First-principles data

formula & symmetry & case & method & density of states within about 0.2 eV of the Fermi level [states/eV per atom] \\
\hline
PbSnSbBi & R3m & at 1.5 GPa & GGA-PBE & 0.582 \\